one Zn atom on free-standing graphene with a divacancy whose 4 rim atoms are alternately substituted by N and O | HSE06+rVV10 on r2SCAN+rVV10 geometries (remark: not checked against measurements; leaving the opening costs more) | ΔE‡ for passage through the sheet from the most stable site 0.67 eV
one Al atom on unsupported monolayer 1H-MoS2 with a 21.8° tilt boundary of pentagon-heptagon pairs, S-S bonded | rev-vdW-DF2 on r2SCAN+rVV10 geometries (remark: not checked against measurements; the highest hop lies on one face, not in the crossing; leaving the opening costs more) | ΔE‡ for passage through the sheet from the most stable site 1.50 eV
lone niobium adatom on suspended monolayer 1H-MoS2 with one Mo and three of its coordinating S atoms missing, cut from the upper surface | HSE06+rVV10 on r2SCAN+rVV10 geometries (remark: not checked against measurements; leaving the opening costs more) | ΔE‡ for passage through the sheet from the most stable site 1.62 eV
one Co atom on free-standing pristine monolayer 1H-WSe2, at 6% biaxial tension | RPBE on r2SCAN+rVV10 geometries (remark: not checked against measurements; may not be converged; assumes that the spin changes freely) | ΔE‡ for passage through the sheet from the most stable site 1.06 eV